DFT results

RbO3Cl [R3m], +1.6% uniaxial strain along [1-100] by GW (G₀W₀@PBE) -> calculated E$_{g}$ (direct) 8.790 eV
NaBiO$_{2}$ [C2/m] by HSE06@PBE -> calculated E$_{g}$ (direct) 2.589 eV
SiGe [P3m1], (10-10) plane strained biaxially by +2%, remaining dimensions unchanged by PBEsol -> calculated E$_{g}$ (direct) 0.527 eV
AgH$_{4}$SbO$_{4}$ [P2/m] by revPBE+D3(BJ) -> calculated E$_{g}$ (direct) 1.279 eV
Hf$_{3}$ZrO$_{8}$ [P-4m2] by revPBE -> calculated E$_{g}$ (direct) 4.237 eV
Zn$_{4}$S$_{2}$SeTe [Pmm2], -2% (010) biaxial strain by PBE -> calculated E$_{g}$ (direct) 1.165 eV
Mg$_{2}$SSe [P-4m2] by RPBE -> calculated E$_{g}$ (direct) 2.900 eV
artroeite (H$_{2}$PbAlO$_{2}$F$_{3}$) by PBE -> calculated E$_{g}$ (direct) 4.709 eV
Sr2CaGa3Sn3H3 [R3] by PBE -> calculated E$_{g}$ (direct) 0.448 eV
orthorhombic LaYO$_{3}$, initial space group Pna21 by HSE06@PBE -> calculated E$_{g}$ (direct) 7.114 eV
BaSrTiPbO$_{6}$ [Pmm2], +1.6% (001) biaxial strain by HSEsol -> calculated E$_{g}$ (direct) 2.871 eV
Cd2ZnBr6 [P-3m1] by HSE06@PBE -> calculated E$_{g}$ (direct) 3.873 eV
In$_{2}$GaAlAs$_{4}$ [Cm] by revPBE -> calculated E$_{g}$ (direct) 0.240 eV
Sn$_{2}$SbNbO$_{6}$ [Amm2] by HSE06 -> calculated E$_{g}$ (direct) 1.988 eV
8H-ZnS [P6$_{3}$mc], -0.5% (10-10) biaxial strain by PBEsol+D3 -> calculated E$_{g}$ (direct) 2.442 eV; vs experiment: unstrained ZnS (8H, P63mc): band gap = 3.83 eV
GeSi$_{7}$C$_{8}$ [P3m1] by HSE06@PBE -> calculated E$_{g}$ (direct) 3.917 eV